r2SCAN gives the (10-12) face of terbium beryllium phosphide TbBeP (space group P63/mmc, No. 194) a surface energy γ of 1.34 J/m2.
r2SCAN predicts that CsHf2Ti4GaSi9Te2 (space group P-4m2, No. 115) has a formation energy per atom of -0.64 eV per atom.
r2SCAN with the RPA's correction predicts that the neutral cobalt vacancy (V_Co) in Heusler Co2MnSi has a Co vacancy formation energy with RPA correction of 1.03 eV.
RPBE predicts that the hafnium zinc gallium phosphide HfZnGa5P7 (space group C222, No. 21) has a RPBE-calculated adsorption energy E_ads for NH3 of -1.67 eV.
r2SCAN+rVV10 gives CsZr8W60Bi8 intermetallic (space group P4/mmm, No. 123) a net magnetic moment μ of 0.00 μB/atom.
r2SCAN predicts that YZr2O5Cl (space group P21/c, No. 14) has an atomic volume of 13.9 Å³ per atom.
r2SCAN gives the (3-1-21) face of Co4Si3P (space group R3, No. 146) (spin-unpolarized) a surface energy γ of 1.52 J/m2.
r2SCAN+rVV10 predicts that W3Te3Se2S (space group Pnnm, No. 58) has a G of 33 GPa and an elastic modulus (E) of 79 GPa.
r2SCAN+rVV10 gives CdBe3Se4 (space group Pmn21) a formation energy per atom of -0.85 eV per atom.
r2SCAN predicts that the (001) surface of Ag15HgCd8Ge7BSe32 (space group P1) (remark: may be polar) has a surface energy γ of 0.33 J/m2.
r2SCAN predicts that Ni2ZrSn intermetallic (space group P63/mmc, No. 194) has a net magnetic moment μ of 0.00 μB/atom.
r2SCAN+rVV10 predicts that EuHg7Zn8Se8S8 (space group R3m) (remark: the magnetic order is undecided) has a net magnetic moment μ of 0.21 μB/atom.
r2SCAN+U gives pyrochlore Y2V2O7 a formation energy per atom of -3.21 eV per atom.
HSE06+D3 predicts that the potassium sodium gallium arsenide K2NaGaAs2 (space group Ibam, No. 72) has a calculated minimum vertical gap between the valence and conduction bands of 1.97 eV, a calculated band gap including spin-orbit coupling of 1.91 eV, a mass density of 3.51 g/cm3 and a ΔE vs. competing phases of -55 meV atom⁻¹. Experimentally, K2NaGaAs2 (Ibam) has a density of 3.25 g/cm³ (X-ray density).
r2SCAN predicts that the (213) surface of V7Ir (space group I4/mmm) has a surface energy γ of 3.21 J/m2.
r2SCAN predicts that Ba2HfO4 (space group I4/mmm) has a formation energy per atom of -3.44 eV per atom.
r2SCAN gives SnSb2O3(TeO3) (space group C2/m, No. 12) a compression modulus of 18 GPa.
r2SCAN predicts that the (001) face of osmium zinc aluminum silicide Os4ZnAl6Si (space group P21, No. 4) has an E_vac − EF of 4.67 eV.
r2SCAN gives the hafnium tin nitride Hf2SnN4 (space group Imma, No. 74) a formation energy per atom of -1.13 eV per atom.
r2SCAN gives Ta3Re4Al intermetallic (space group I4/mmm, No. 139) a mass density of 17.33 g/cm3, a ΔE vs. competing phases of 73 meV atom⁻¹, an atomisation energy per atom of 7.60 eV per atom and a DOS at the Fermi level of 0.57 per eV per atom.
r2SCAN+rVV10 gives KLa3NiPtTe3 (space group P-3m1, No. 164) a mass density of 6.53 g/cm3, an atomisation energy per atom of 4.96 eV per atom and a DOS at the Fermi level of 0.438 per eV per atom.
r2SCAN gives the strontium tin fluoride SrSn3F12 (space group P21, No. 4) an atomic volume of 16.3 Å³ per atom.
HSE06+D3 gives B2SeS (space group Cm) a formation energy per atom of -0.37 eV per atom.
r2SCAN, against HSE06's band edges gives antimony at the tellurium position (Sb_Te) in wurtzite MgTe (space group P63mc, No. 186) a donor transition level below the conduction band minimum of 2.67 eV, an acceptor transition level of the dopant relative to the valence-band maximum of 1.16 eV and an energy separation between the deepest defect level and the nearest band edge of 1.16 eV.